Simulation summary

At the PET-OMat-S (machine-learned potential) level, Sn$_{\mathrm{V}}$ in AlV$_4$Se$_8$ (F$\bar{4}$3m, #216) (1 in every 8 substituted) shows an energy of substitution of 1.37 eV. According to HSE, In substituting for Zn in SrAgZnSi2 (I-4m2) (1 in 5) has a density of states within about 0.4 eV of the Fermi energy of 0.182 states/eV per atom.